Simulation summary

a Σ3 twist (110) grain boundary in Mo with C in hole 1 and S in hole 3 was studied in r2SCAN (CP2K, on a learned potential's structure), where its specific resistance equals 1.306 fΩ m².
a Σ13(510) grain boundary in Cu with S in hole 1 and O in hole 3 and its roomy atom taken out and its tight atom taken out was studied in r2SCAN (our DFT code, on a learned potential's structure), where its specific resistance equals 1.233 fΩ m².
Within LDA (CP2K, on a learned potential's structure, transmission mesh ang: 220), a (10-14) grain boundary in Ru, second form, with its tight atom taken out is found to have a specific resistance of 0.6254 fΩ m².
a Σ27(115) Cu GB with Si_i in cavity 1 was studied in r2SCAN (CP2K, on a learned potential's structure), where its specific resistance equals 0.3533 fΩ m².
the Cu Σ19(116) GB with C_i at site 1 and C_Cu at the loose site was studied in LDA (SIESTA, on a learned potential's structure, single-ζ, transmission mesh ang: 220), where its specific resistance equals 0.3865 fΩ m².
the (100) twist boundary (Σ5) of rhodium was studied in LDA (CP2K, on a learned potential's structure), where its specific resistance equals 0.4472 fΩ m².
the W Σ5(310) GB (2× cell) with Cl_i (site 1) + S_W (loose site) was studied in r2SCAN (our DFT code, on a learned potential's structure), where its specific resistance equals 1.889 fΩ m².
a Σ7 twist (111) grain boundary in Cu was studied in LDA (CP2K, unrelaxed, minimal basis), where its specific resistance equals 0.1021 fΩ m².
Within LDA (CP2K, on a learned potential's structure), a Σ19(116) grain boundary in Mo (structure 2) is found to have a specific resistance of 0.9112 fΩ m².
Within LDA (CP2K, on a learned potential's structure), a Σ3(112) grain boundary in Mo with C at interstitial site 1 is found to have a specific resistance of 0.9992 fΩ m².
Within LDA (SIESTA, relaxed, single-ζ), the B-doped Co Σ11(113) GB (interstitial site 1) is found to have a specific resistance of 0.4582 fΩ m².
Within r2SCAN (CP2K, on a learned potential's structure), a (11-23) grain boundary in Ru with B in hole 1 is found to have a specific resistance of 0.6821 fΩ m².
a Σ17(530) grain boundary in Cu with substitutional S at the tight site was studied in LDA (CP2K, on a learned potential's structure), where its specific resistance equals 0.4906 fΩ m².
Mo Σ3(112) with substitutional S at the expanded GB site was studied in LDA (SIESTA, on a learned potential's structure, single-ζ), where its specific resistance equals 0.9682 fΩ m².
Within r2SCAN (CP2K, on a learned potential's structure, mesh ang: 56, transmission mesh ang: 130), Cu Σ3(111) with substitutional B at the expanded GB site is found to have a specific resistance of 0.5213 fΩ m².
Within LDA (SIESTA, on a learned potential's structure, single-ζ), the Si-doped Ir Σ11(113) GB (interstitial site 1) is found to have a specific resistance of 0.7127 fΩ m².
a (10-11) grain boundary in Ru with C at interstitial site 1, in a 2-fold supercell was studied in LDA (CP2K, on a learned potential's structure), where its specific resistance equals 0.5416 fΩ m².
a Σ13(134) grain boundary in Rh with Si in hole 1 was studied in LDA (CP2K, on a learned potential's structure), where its specific resistance equals 0.5295 fΩ m².
the second structure of the Σ13(510) grain boundary in Ir was studied in LDA (CP2K, on a learned potential's structure), where its specific resistance equals 0.5137 fΩ m².
a Σ5(310) tungsten grain boundary with boron segregated to interstitial site 1 in a 3-fold supercell was studied in LDA (SIESTA, on a learned potential's structure, single-ζ), where its specific resistance equals 1.080 fΩ m².
Within r2SCAN (our DFT code, on a learned potential's structure), a Σ3(111) twin boundary in molybdenum with oxygen atoms occupying interstitial positions 1 and 3 in a 2-fold supercell is found to have a specific resistance of 1.070 fΩ m².
a Σ7 twist (0001) grain boundary in Ru with S for its roomy atom and S for its tight atom was studied in r2SCAN (our DFT code, on a learned potential's structure), where its specific resistance equals 0.6693 fΩ m².
a Σ13(510) grain boundary in W, second form, with S in hole 1 was studied in r2SCAN (CP2K, on a learned potential's structure), where its specific resistance equals 1.066 fΩ m².
a Σ5(210) boundary in rhodium containing a roomy-site vacancy and phosphorus in interstice 1 was studied in LDA (CP2K, on a learned potential's structure), where its specific resistance equals 0.7542 fΩ m².
a (11-24) grain boundary in Ru with O in hole 1 was studied in LDA (SIESTA, on a learned potential's structure, single-ζ), where its specific resistance equals 0.6206 fΩ m².
Within LDA (SIESTA, on a learned potential's structure, single-ζ), a 5-fold supercell of the Σ11(113) copper boundary with S on the compressed lattice site and C at both the expanded lattice site and interstitial position 1 is found to have a specific resistance of 0.6877 fΩ m².
a (20-23) grain boundary in Ru with S in hole 1 and C in hole 3 and S for its roomy atom and its tight atom taken out was studied in LDA (CP2K, unrelaxed, minimal basis), where its specific resistance equals 0.642 fΩ m².
a Σ3(112) W bicrystal with C inserted at grain-boundary interstitial site 1 (2× supercell) was studied in r2SCAN (CP2K, on a learned potential's structure), where its specific resistance equals 1.021 fΩ m².
Within LDA (SIESTA, unrelaxed, basis: double-ζ polarised), a Σ19(331) grain boundary in Ir with P in hole 1 is found to have a specific resistance of 0.7194 fΩ m².
Within r2SCAN (our DFT code, cutoff ev: 520, lead ang: 28, mesh ang: 36, transmission mesh ang: 160), the N-doped Co Σ11(113) GB (interstitial site 1) is found to have a specific resistance of 0.979 fΩ m².
the W Σ7(123) GB co-doped with O (interstitial site 1) and Si (loose substitutional site) was studied in LDA (SIESTA, on a learned potential's structure, single-ζ), where its specific resistance equals 1.504 fΩ m².